When GaSbAs2 in #160 is calculated with DFT (PBEsol), the V/N is 26.0 Å³/atom. We ran Stillinger-Weber (force field) on Zn4SSe2Te in #156 and found that its V/N is 23.7 Å³/atom.